ordered W0.5Mo0.5O3 (space group P4cc), ε_biax = -1.5% in the (100) plane; r²SCAN; computed band gap 1.21 eV
Y2InN3 (space group C2/c); PBE; computed band gap 1.17 eV
Ag1 As2 (space group I4/mcm); r²SCAN; computed band gap 0.00 eV
In3 N1 Sb2 (space group P3m1); LAK; computed band gap 0.00 eV